Computed values

SrTiPt [P4/nmm, no. 129] (on the lattice of SrHfPt) was studied in HSE06, where its theoretical electronic band gap equals 0.0 eV.
Within HSE06, In4AsSb3 [P3m1] is found to have a theoretical electronic band gap of 0.0 eV.